Calculated properties

Crystal, Functional, Formation enthalpy [eV atom⁻¹], measured
TiO2-II, SevenNet-l3i5 (machine-learned potential), -3.02, TiO2 (phase not stated): formation enthalpy -944 kJ/mol (298 K)